gas-phase reaction Cr(PF3)4 → Cr(PF3)3 + PF3 by PBE0-D3(BJ) => length of the Cr-P bond to the dissociating ligand before dissociation 2.206 angstrom, Σ(Wiberg-Mayer bond orders) to the leaving ligand 0.74, k_rel (relaxed force constant) of the bond undergoing dissociation 163 N/m, net Bader charge on the leaving group in the reactant -0.13 e, vertical bond dissociation energy, electronic energy only 247 kJ mol⁻¹